DFT results

tetragonal Al$_2$MnTa (P4mm); r2SCAN meta-GGA; interband ε2 (0.5 eV) 16; interband ε2 (0.75 eV) 16; interband ε2 (1 eV) 6.5; interband ε2 (1.25 eV) 7.5; interband ε2 (1.5 eV) 22; interband ε2 (2 eV) 23
tetragonal ordered ZrGe$_{0.5}$Si$_{0.5}$Te (P$\bar{4}$m2); r2SCAN+rVV10; field gradient Vzz (Zr) 2.26 ×10²¹ V/m²; field gradient's asymmetry (Zr) 0.36; quadrupole coupling size (Zr) 9.61 MHz; highest NQR line (Zr) 2.82 MHz; field gradient Vzz (Ge) -15.4 ×10²¹ V/m²; field gradient's asymmetry (Ge) 0.00
rhombohedral O$_6$Se$_2$Ti (R3); r2SCAN+rVV10; electrons per atom (filled shells, Ti 3d) 2.0; band centre from the valence band top (filled shells, Ti 3d) -3.82 eV; electrons per atom (filled shells, Se 4p) 2.1; band centre from the valence band top (filled shells, Se 4p) -5.18 eV; electrons per atom (filled shells, O 2p) 4.8; band centre from the valence band top (filled shells, O 2p) -3.03 eV
triclinic C$_5$H$_9$NO$_6$S (P$\bar{1}$); r2SCAN+rVV10; gap slope with pressure -117 meV/GPa; calculated gap slope with log volume 1.63 eV; calculated least direct gap slope with log volume 0.97 eV; hydrostatic bulk modulus 13.8 GPa
trigonal MgNi$_2$O$_3$ (P$\bar{3}$m1); GW (G0W0 from r2SCAN); calculated band gap 4.4 eV
monoclinic Ir$_3$Ru$_2$ (P2$_1$/m); r2SCAN meta-GGA; permittivity at 633 nm (ε1) 0.74; permittivity at 633 nm (ε2) 37
CoPtGe2 (Pmc21); r2SCAN meta-GGA; calculated band gap 0.0 eV
cubic Ga$_{16}$Ir$_7$Ti$_6$ (Fm$\bar{3}$m); r2SCAN meta-GGA; colour CIELAB (L*) 81; colour CIELAB (a*) -2; colour CIELAB (b*) 10; colour CIELAB (C*) 10